Calculations on tetragonal Fe₅Si(110) (space group P4/mmm, tetragonal) (7.9 Å thick film) with r2SCAN yield a net magnetic moment μ of 2.1 Bohr magnetons per atom.
With HSE06, we obtain for a (100) film of HfTiV2O8 (about 10 Å thick (on the ordered crystal's own axes), with S for the outermost O) a net magnetic moment μ of 0.2 Bohr magnetons per atom.
Calculations on trigonal Ru₅Co₃ (space group P3m1, trigonal) with HSE06 yield a net magnetic moment μ of 1.0 Bohr magnetons per atom.
With PBEsol, we obtain for orthorhombic Ni₃Cu(100) (space group Imm2, orthorhombic) (3.7 Å thick film) a net magnetic moment μ of 0.5 Bohr magnetons per atom.
With BEEF-vdW, we obtain for triclinic PdFe₃CuNi₂ (space group P1, triclinic) a net magnetic moment μ of 1.4 Bohr magnetons per atom.
With r2SCAN, we obtain for the (100) surface of MgMnSi (space group P4/nmm) (5.7 Å film) a net magnetic moment μ of 1.2 Bohr magnetons per atom.
With r2SCAN, we obtain for Zr4Nb2Fe3Zn3 (space group C2/m) a net magnetic moment μ of 0.2 Bohr magnetons per atom.
Calculations on monoclinic ordered CoSn₀.₅Ge₀.₅(001) (space group P2₁/c, monoclinic) (10.7 Å thick film) with PBEsol yield a net magnetic moment μ of 0.1 Bohr magnetons per atom.